Crystal, Case, Method, Remark, Result
"hydroxylated α-cristobalite SiO₂(101) (single silanols, 4.9 OH/nm²)", "reaction O-H* + B(NMe2)3 → O-B(NMe2)2* + HNMe2 (first ligand exchange), simulation box cross-sectional area: 1.63 nm2", r2SCAN+rVV10, -, ZPE contribution to Ea (from the adsorbed state) 0.06 eV; zero-point correction to ETS − E(separated reactants) 0.07 eV; zero-point correction to the adsorption energy of the unreacted molecule 0.01 eV; ΔZPVE from isolated reactants to isolated products -0.02 eV
(001)-oriented GaAs with a clean c(4×4)α surface, "reaction H2O(g) → OH* + H* (dissociative adsorption; OH goes to the Ga atom and H to the As atom) at the two atoms of one dimer (bare Ga and bare As), mid-block dimer, 1.28 nm² periodic cell", r2SCAN+rVV10, -, "ZPE(TS) − ZPE(adsorbed state) -0.16 eV; zero-point vibrational contribution to the energy of the activated complex, relative to the separated reactants -0.07 eV; zero-point correction to E_ads before reaction 0.09 eV; ZPE(product) − ZPE(separated reactants) -0.03 eV"
adsorbate-free Co(0001), "reaction Ti(NMe2)3* → Ti(NMe2)2* + NMe2* (further dissociation; following Ti(NMe2)4 → Ti(NMe2)3* + NMe2*; the grafted Ti is bonded to three Co of the surface), slab model with a 0.84 nm² lateral cell", r2SCAN+rVV10, -, zero-point vibrational energy correction to the barrier height -0.03 eV; zero-point energy correction to the reaction energy -0.01 eV
bare W(110), "reaction Co(C5H5)(CO)* → Co(C5H5)* + CO* (further dissociation; following CoCp(CO)2 → Co(C5H5)(CO)* + CO*; the grafted Co is bonded to four W of the surface), 1.13 nm² cell", r2SCAN+rVV10, -, zero-point vibrational energy correction to the barrier height -0.02 eV; zero-point energy correction to the reaction energy -0.01 eV
"Si(001)-(2×1):H surface, apart from the reacting sites", "reaction GeH3CH3(g) → GeH2CH3* + H* (dissociative adsorption) at neighbouring atoms of two dimers in one row (bare Si and bare Si), slab model with a 2.36 nm² lateral cell", r2SCAN+rVV10, -, "ZPE(TS) − ZPE(adsorbed state) -0.03 eV; zero-point vibrational contribution to the energy of the activated complex, relative to the separated reactants -0.03 eV; zero-point correction to E_ads before reaction 0.00 eV; ZPE(product) − ZPE(separated reactants) 0.05 eV"
bare m-HfO₂(001) surface, "etch step CF3I(g) → CF3 (on 1 O) + I (on 2 Hf), with the surface's O-Hf and Hf-O formed, and O-Hf and Hf-O parted (CF3I breaking its C-I bond), periodic surface cell, 1.06 nm² in area", r2SCAN+rVV10, "the surface is metastable, as it has a lower form", ΔE_ZPE for the barrier measured from the adsorbed state -0.03 eV; zero-point contribution to the energy of the transition state above the separated reactants -0.02 eV; ΔZPE of adsorption before reaction 0.02 eV; ZPVE correction to ΔE_rxn (product relative to separated reactants) 0.07 eV
LaF3(0001), "ligand transfer F* + GaCl3 → Cl* + GaFCl2, which hands Cl to a top La atom (originally bonded to 9 F), 1.33 nm² cell", r2SCAN+rVV10, -, "ΔE_ZPE for the barrier measured from the adsorbed state 0.00 eV; zero-point contribution to the energy of the transition state above the separated reactants 0.03 eV; ΔZPE of adsorption before reaction 0.03 eV; reaction ZPE change, ΔZPE_rxn (separated products minus separated reactants) 0.00 eV"
otherwise clean Ge(001)-2×1, "reaction SnH2* → Sn* + H2(g) (elimination from an adsorbed fragment; the group's H leaves with one of its own H atoms) bridging the two atoms of one dimer (Ge and Ge), 2.56 nm² cell", r2SCAN+rVV10, the surface rearranged as it relaxed, zero-point-energy correction to the energy barrier from the initial state of the path -0.04 eV; ZPE(separated products) − ZPE(initial state) -0.08 eV